First-principles data

We ran r²SCAN+rVV10 on butane adsorbed on α-cristobalite SiO2(101) with 4.9 single silanols per nm² (0.61 intact molecules per nm²) and found that its min. nonbonded d(H···H), adsorbate-surface is 2.22 angstrom. When NH3 adsorbed on Ru(0001), with a quarter layer of O in hcp hollows (2×2) (coverage 0.99 per nm², intact) is calculated with RPA@PBEsol//r²SCAN+rVV10 (remark: not checked against measurements), the adsorbate binding energy E<sub>b</sub> (more negative = stronger binding) is -1.46 eV. When the TaC(100)-supported Cu_4 cluster (bare support) (most stable structure located, not reacted with the substrate) is calculated with r²SCAN+rVV10 (remark: this method missed its lab check), the cluster binding energy per atom vs. separated adatoms on the surface (positive = bound) is 0.77 eV, the energy cost of splitting off one atom as an isolated adatom is 0.99 eV, the energy per atom above the bulk-metal reference is 0.82 eV, the mean adsorption energy per atom relative to free atoms (positive = exothermic) is 3.32 eV and the dissociation energy into adsorbed 2-atom and 2-atom clusters is 0.79 eV. When tetragonal (P42/nmc) HfO2 with Sn on 3.12% of the cation sites and uncompensated vacancies on 1.56% of the O sites (stress-free, one quasi-random Hf31SnO63 cell) is calculated with r²SCAN+rVV10, the effective coordination number of Sn is 4.0, the mean bond length around Sn is 2.173 angstrom, the effective coordination number of Hf is 6.4, the mean bond length around Hf is 2.129 angstrom, the effective coordination number of O is 3.2 and the mean bond length around O is 2.131 angstrom. When the gas-phase reaction HfMe(OMe)3 → HfMe(OMe)2 + OMe is calculated with PBE0-D3(BJ), the reactant Hf-O distance to the leaving group is 1.910 angstrom, the total WMBO to the leaving ligand is 1.00, the relaxed force constant of the cleaved bond, before cleavage is 410 N/m, the Q<sub>Bader</sub>(L), L = leaving ligand, reactant geometry is -0.66 e and the electronic dissociation energy to unrelaxed fragments is 524 kJ/mol. We ran rev-vdW-DF2 on the reaction SiH2I* → SiH2* + I* on Si-terminated MnP-type RhSi(011) (axes b < a < c) (remark: this method missed its lab check) and found that its activation barrier relative to the adsorbed reactant is 0.10 eV. We ran RPBE at r²SCAN's lattice on a Si antisite on the N site complexed with a vacancy on the N sublattice in β-Si<sub>3</sub>N<sub>4</sub> (No. 176) (charge state +2, C1 symmetry) and found that its length of the defect's Si-N bond is 1.936 angstrom. We ran PBE0-D3(BJ)//ωB97X-D3(BJ) on the gas-phase dissociation Bi(OMe)2 → Bi(OMe) + OCH3 (remark: not checked against measurements) and found that its bond dissociation energy (BDE) at 0 K is 2.06 eV. When an O dangling bond (backed by one Hf) with added H near the interface of amorphous HfO2 on monolayer WSe2 (1.3 Å into the amorphous HfO2 from interface 1) is calculated with HSE06+D3(BJ) (remark: one site in one model), the total spin moment in charge state 0 is 0.00 μB. We ran r2SCAN meta-GGA on zinc blende AlN with Hf on 8.33% of the cation sites and C on 8.33% of the anion sites (stress-free, one quasi-random Al44Hf4C4N44 cell) (remark: the same calculation in HSE06 missed its lab check) and found that its calculated bandgap (counting any defect levels) is 2.64 eV. We ran r²SCAN with semicore states on an O atom (bonded to 5 Zn at 2.04 to 2.13 Å) in indium zinc oxide (amorphous, 1 In per 5 Zn) (melt-quench model no. 1, without defects) (remark: such values missed their lab check; a learned potential made the glass) and found that its ¹⁷O quadrupole coupling C_Q (eQV_zz/h) is 1.34 MHz. We ran optB88-vdW//rev-vdW-DF2 on H<sub>2</sub> on Al/Ni-terminated NiAl(110) with 8.5 preadsorbed Cl atoms/nm² (supercell area of 0.94 nm²) (remark: a rough estimate, and no saddle) and found that its energy barrier for the molecule to penetrate the adlayer, relative to the gas phase is 0.79 eV.